Task: estimate the r2SCAN result for RhZr₄Sc (space group C2/m).
Answer: colour CIELAB (L*) 80, colour CIELAB (a*) 1, colour CIELAB (b*) 3 and colour CIELAB (C*) 3